DFT results

Task: estimate the r2SCAN on r2SCAN+rVV10 geometries result for a C atom (bonded to 3 C) of intact adsorbed Pt(MeCp)Me3 on bare Si(100), with buckled dimers (p(2×2)) (coverage 0.85 per nm²) (remark: partly dissociated, with a bond stretched by over 18%; at best metastable, as a reacted form is lower; less sure, as electrons probably drifted into a level that the hole pulls down).
Answer: extra electrons in the adsorbate's Bader volumes with the core hole relative to the ground state (overestimate of charge transfer) 0.28